First-principles data

[rev-vdW-DF2] Ti(HI)NI3 adsorbed on the N/Ti-terminated TiN(100) surface: nearest surface N distance from adsorbate Ti = 2.08 Å, shortest Ti-Ti bond length at the adsorbate/surface interface = 2.79 Å, nearest surface Ti distance from adsorbate I = 2.88 Å, nearest surface Ti distance from adsorbate N = 1.84 Å, length of the longest Ti-I bond within the adsorbed species = 3.20 Å, iodine–hydrogen bond length in the adsorbate = 1.64 Å